## TiSnPtS6 (Cm)
r2SCAN meta-GGA results
calculated max. energy gap near E_F: 1.110 eV
calculated HOMO-LUMO gap: 1.110 eV

## Ni6GeTe2 (I4mm)
r2SCAN meta-GGA results
unit cell dimension a: 3.715 Å
unit cell dimension c: 18.75 Å

## Sc4ZrPd5 (P4/mmm), (101) slab, 9.5 Å thick
rev-vdW-DF2 results
remark: doubtful: it includes the strain energy of another functional's geometry
surface formation energy: 1.82 J m-2

## Ti3MoN2 (C2/m)
r2SCAN+SOC results
atomic volume: 12.3 A^3/atom

## ScCoBN (P4/nmm), (100) surface, 8.2 Å film
PET-OMat-S (machine-learned potential) results
surface formation energy: 2.09 J m-2

## CsK2RhO2 (I4/mmm), neutral K-on-Cs antisite defect, 30-atom cell, chemical potentials of the pure elements
r2SCAN+D3(BJ)-ATM results
formation energy: 0.13 eV

## In4GaBAs6 (Pm)
DFT-LDA results
heat of formation: -0.06 eV atom⁻¹

## SrAg2Zn2 (P4/nmm), (100) slab, 8.9 Å thick
BEEF-vdW results
remark: doubtful: it includes the strain energy of another functional's geometry
surface formation energy: 0.66 J m-2

## TaAu5 (Amm2), Zr replacing Ta, 1/6 substitution
HSE06 hybrid DFT results
density of states within about 0.4 eV of the Fermi energy: 0.398 states/eV per atom

## Ta2MoFe (Fm-3m)
DFT-LDA results
remark: doubtful
mean Fermi speed: 2.990 10⁵ m/s

## IrCo (I41/amd), (001) slab, 9.3 Å thick
HSE06 hybrid DFT results
remark: doubtful
E_vac − E_F: 5.05 eV

## Cs2KNiF6 (Fm-3m), Ba replacing Cs, 1/8 substitution
DFT (PBEsol) results
remark: doubtful
ΔE_sub: -3.60 eV

## Cd3HgSeTe3 (Cm), (010) surface, 11.3 Å film
r2SCAN meta-GGA results
surface formation energy: 0.24 J m-2

## NiBi2F8 (C2/m)
HSE06 hybrid DFT results
remark: not the ground state
magnetic moment per atom: 0.18 Bohr magnetons per atom

## Co4PtAl5 (P4/mmm), (110) slab, 4.0 Å thick
HSE06 hybrid DFT results
remark: doubtful: it includes the strain energy of another functional's geometry
surface formation energy: 1.46 J m-2

## RhAl3 (P63/mmc), (11-20) slab, 10.6 Å thick
HSE06 hybrid DFT results
density of states within about 0.2 eV of the Fermi energy: 0.215 states/eV per atom

## G-phase Ti6Ni7Al16, neutral Ni-on-Al antisite defect (12-fold site), periodic cell with 29 atoms
AM05 results
density of states within about 0.4 eV of the Fermi energy: 0.493 states/eV per atom

## BaMg2MnSe4 (P21/m)
DFT (PBEsol) results
maximum local spin moment: 3.997 μB

## Ca6NiSb2 (P-62m), (10-10) slab, 14.2 Å thick
HSE06 hybrid DFT results
calculated bandgap: 0.00 eV

## YScO3 (R3), Pb substituting for Sc (site 2 of 2), 1 in 8
DFT (PBEsol) results
calculated max. energy gap near E_F: 2.897 eV
calculated HOMO-LUMO gap: 0.257 eV
experimental value: YScO3 (phase not stated): band gap = 5.8 eV (film, co-sputtered on Ge)

## ScPd5Ag2 (I4/mmm), (100) surface, 9.9 Å film
WC results
density of states within about 0.2 eV of the Fermi energy: 0.494 states/eV per atom

## HfTa3WC5 (I4mm)
r2SCAN meta-GGA results
density of states within about 0.2 eV of the Fermi energy: 0.313 states/eV per atom

## CsCl-type IrAl, W replacing Ir, 1/16 substitution
optB88-vdW results
remark: doubtful: a missing or small moment may come from starting with too little spin, or none
density of states within about 0.4 eV of the Fermi energy: 0.266 states/eV per atom

## Ir3PtCu4 (C2/m), Ag replacing Ir (next to 8 Cu, 2 Ir and 2 Pt), dopant: Ag, 16.7%
DFT (PBEsol) results
density of states within about 0.4 eV of the Fermi energy: 0.904 states/eV per atom

## Zr6RuTe2 (P31m), P replacing Te, 1/6 substitution
SOGGA results
density of states within about 0.4 eV of the Fermi energy: 0.808 states/eV per atom

## Y3IrPtAgIn3 (P3), neutral In interstitial, 27-atom cell
r2SCAN meta-GGA results
density of states within about 0.4 eV of the Fermi energy: 0.471 states/eV per atom

## TiAuAl (I4mm), (100) slab, 8.8 Å thick
DFT (PBEsol) results
surface formation energy: 1.90 J m-2

## BeAg2I4 (I-42m), (101) slab, 16.7 Å thick
r2SCAN+D4+SOC results
E_vac − E_CBM: 3.15 eV

## La2Cu2Ga (P4/mbm), (101) slab, 7.0 Å thick
WC results
remark: doubtful: it includes the strain energy of another functional's geometry
surface formation energy: 1.31 J m-2

## VTc (Pm-3m), (110) surface, 6.3 Å film
HSE12s results
density of states within about 0.2 eV of the Fermi energy: 0.617 states/eV per atom

## rhombohedral KNbO3, Mg replacing Nb, dopant: Mg, 25%
DFT (PBEsol) results
total spin moment m_s of the cell: 3 μB
maximum local spin moment: 0.521 μB

## TaNbPt2Si2 (Pmn21)
r2SCAN meta-GGA results
density of states within about 0.4 eV of the Fermi energy: 0.502 states/eV per atom
mixing enthalpy with respect to Pnma NbPtSi and Pnma TaPtSi: -1.961 meV/atom